First-principles data

According to DFT-LDA, Co2Se2BrCl (P-1) has a mean electron mass of 0.52 m_e.

According to rVV10, Al5GaTe6 (Cm) (remark: doubtful: it relaxed to a cell whose proportions differ from the given one's by over 8%) has a mean electron mass of 0.27 m_e.

At the GGA-PBEsol level, BaCaMo2O8 (I-4) (remark: doubtful) shows a mean electron mass of 2.23 m_e.

According to GLLB-SC, an ultrathin sheet of ordered GaTe0.5S0.5 has a mean electron mass of 0.24 m_e.

At the rev-vdW-DF2 level, TiSnPtS4Se2 (Cm) (remark: doubtful) shows a mean electron mass of 1.18 m_e.

According to HLE16, BaSrLaFeO6 (F-43m) (remark: not the ground state; doubtful) has a mean electron mass of 0.40 m_e.

According to LDA (VWN), an ultrathin sheet of SiSe2 (P-4m2) (thickness 1 layer) has a mean electron mass of 0.24 m_e.

At the SCAN+rVV10 level, Cs2Rb2K4Pd3PtTe8 (P1) (remark: doubtful) shows a mean electron mass of 0.48 m_e.

According to optB88-vdW, an ultrathin sheet of InBiS (C2/m) (N = 5 layers) has a mean electron mass of 0.14 m_e.

According to MVS, a sheet of GeSe (R-3m) (3 layers) has a mean electron mass of 0.33 m_e.

At the r2SCAN+D3(BJ)-ATM level, Sr2Sn3O8 (C2/m) shows a mean electron mass of 0.36 m_e.

According to GGA-PBEsol, InGa5Al4P6Sb4 (C2) (remark: doubtful) has a mean electron mass of 0.11 m_e.

According to WC, Ga4BNP4 (Cm) has a mean electron mass of 0.32 m_e.

At the GGA-PBEsol level, Cs2ThH2S4 (P-1) (remark: doubtful) shows a mean electron mass of 0.75 m_e.

According to WC, CdAl4Sb4S (R3m) has a mean electron mass of 0.12 m_e.

According to vdW-DF2, Cs2PdTeO6 (P-3m1) has a mean electron mass of 4.54 m_e.